Simulation summary

the reaction HfCpCl3(g) + SiH3N(CH3)2(g) → HfSi(s) + CpH(g) + CH3NCH2(g) + 3 HCl(g) was studied in RPBE//rev-vdW-DF2 (remark: this method missed its lab check, putting depositions too far uphill), where its ΔE_elec of reaction equals 4.86 eV, its Gibbs free energy of reaction at 200 °C and 1 bar partial pressure of each gas equals 2.82 eV, its Gibbs free energy of reaction at 300 °C and 1 bar partial pressure of each gas equals 2.43 eV and its Gibbs free energy of reaction at 400 °C and 1 bar partial pressure of each gas equals 2.05 eV.

Within B3LYP-D4/C-PCM, the first transition state in the aqueous cleavage of the Si-C bond of Si(OH)3-CH3 (a cluster model of a low-k organosilicate) by acid hydrolysis with H3O⁺ (2 further explicit waters, etchant at 1 mol/L, dissociative path; at this point: Si-C breaks and H transfer) is found to have an interatomic distance r(Si-C) for the bond to the departing group of 1.992 Å and a magnitude of the imaginary frequency ν‡ of 565 cm^-1.